With GGA-PBEsol, we obtain for a 3-atom Rh cluster on monolayer 1T-HfS2 (lowest form found, including any reaction with the surface) (remark: the same calculation in r2SCAN+rVV10 missed its lab check; it reacts with the surface, and a lower structure may well be missing) an energy gain per atom on clustering of isolated adatoms (positive if clustering is favorable) of 0.61 eV, an E_form per atom (vs. bulk metal) of 0.61 eV and an average binding energy per atom of the supported cluster, free-atom reference (positive = bound) of 6.07 eV.
With RPBE on r2SCAN geometries, we obtain for tin in place of an tantalum atom in amorphous Ru₃₇Ta₃₇N₂₆ (mean across local environments, one per site) (remark: not checked against measurements; a learned potential made the glass; some hops differ from the host atom's; only 1 site gave a value; sites were chosen for an easy hop of the host's atom) a binding energy to a neighboring Ta vacancy (positive = attractive) of 0.28 eV and a vacancy-hop activation energy relative to Ta self-diffusion (migration barrier difference minus binding energy) of -0.95 eV.